First-principles data

Task: estimate the rev-vdW-DF2 result for the band of the antisymmetric deformation of SiH3 bonded to O (2 modes per cell) at the reacting site before the step O-SiH3* + H2O → O-SiH2(OH)* + H2 (earlier: SiH3(NiPr2) binds at O-H and loses NiPr2 as HNiPr2) on α-cristobalite SiO2(101) with 4.9 single silanols per nm² (1.6 nm² cell) (remark: not checked against measurements).
Answer: infrared intensity (per cell, field normal to the surface) 16 km/mol

Task: estimate the rev-vdW-DF2 result for the band of the symmetric Si-Cl stretch of Cl bonded to Si (mixed with the motion of the slab's own bonds; Si-Si stretch of Si bonded to two Cl and two Si; one mode per cell) at the reacting site after the step SiCl2(g) → SiCl2* (at the two atoms of one dimer (bare Si and bare Si)) on clean (2 × 1) Si(001) surface (slab model with a cell area of 2.4 nm²) (remark: not checked against measurements; the product may have lower forms; less sure, as it couples to atoms that were held).
Answer: infrared intensity (per cell, field normal to the surface) 14 km/mol